First-principles data

Compound & Space group & Case & Method & Remark & Result \\
\hline
monoclinic BaAg$_2$SiSe$_2$Te$_2$ & C2 & point defect $\mathrm{Bi_{Se}}$, 1 of 8 replaced & GGA-PBEsol & - & computed HOMO-LUMO energy gap ΔE$_{HL}$ 0.000 eV \\
monoclinic ordered TaSe$_{1.25}$S$_{0.75}$ & Cm & - & SCAN+rVV10 & - & heat of formation -0.9 eV per atom \\
trigonal Zr$_6$FeSb$_2$ & P31m & point defect $\mathrm{Ta_{Zr}}$ (14-fold site), 1 of 18 replaced & HSE & - & D(E) averaged from about 0.4 eV below to about 0.4 eV above E$_F$ 0.615 states/eV per atom \\
CsNaTlBi & R3m & Sn substituting for Bi, 1 in 8 & r²SCAN & - & cell parameter a 5.307 Å; unit-cell edge length c 20.73 Å; mean dopant-site bond length (CN = 6) 3.182 Å; volumetric strain based on volume per atom -0.045 % \\
trigonal MnIr$_5$Sn$_6$ & P321 & distant dopant pair & PBEsol+DMFT & - & long-time d-shell moment in the paramagnet (maximum over sites) 3.416 Bohr magnetons; max. instantaneous d moment 3.574 Bohr magnetons \\
TiMo3S7Se & Pm & neutral S-on-Mo antisite (next to 5 S and 1 Se), 24-atom cell & HSE06+D3(BJ) & - & D(E) averaged from about 0.4 eV below to about 0.4 eV above E$_F$ 0.232 states/eV per atom \\
tetragonal LaRhNiP$_2$(100) surface & P4/nmm & 10.2 Å thick film & GGA-PBEsol & - & electron work function 4.0 eV \\
rhombohedral ordered Fe$_2$Se$_{1.5}$S$_{1.5}$ & R32 & - & SevenNet-0 (machine-learned potential) & - & maximum zone-centre phonon frequency ω$_{max}$ of the modelled cell 308.4 cm^-1 \\
orthorhombic ZrIrSi & Pnma & - & GGA-PBEsol & - & Debye temperature from elastic constants 436.2 K \\
rhombohedral ordered Sn$_{0.2}$Ge$_{0.8}$S$_{0.6}$Te$_{0.4}$(11$\bar{2}$0) surface & R3m & 8.1 Å thick film & GGA-PBEsol & - & electron affinity 4.1 eV \\
GaSb & - & (100)-oriented slab, ≈14 Å thick, Sb → As substitution at the outermost Sb sites & HSE & - & D(E) averaged from about 0.2 eV below to about 0.2 eV above E$_F$ 0.312 states/eV per atom \\
tetragonal CaLa$_9$Y$_2$ & P4/mmm & neutral point defect $\mathrm{Y_{i}}$, 24-atom cell, chemical potentials of the pure elements & r2SCAN+SOC & doubtful: it includes the strain energy of another functional's geometry & defect formation energy 1.0 eV \\
rhombohedral Ta$_2$BSe$_2$ & R$\bar{3}$m & two-dimensional crystal, 3 ML & rVV10 & - & electron work function 5.3 eV \\
Sc10In3Te3 & P-62m & - & r2SCAN+SOC & - & D(E) averaged from about 0.4 eV below to about 0.4 eV above E$_F$ 0.772 states/eV per atom \\
monoclinic Sr$_2$Cu$_2$ZrSe$_5$ & C2/m & - & HSE & - & computed maximum gap around the Fermi energy 0.675 eV; computed HOMO-LUMO energy gap ΔE$_{HL}$ 0.675 eV \\
monoclinic ordered Ga$_{0.6}$Al$_{0.4}$P$_{0.2}$As$_{0.8}$ & Cm & - & GGA-PBEsol & - & electron band mass 0.08 m_e \\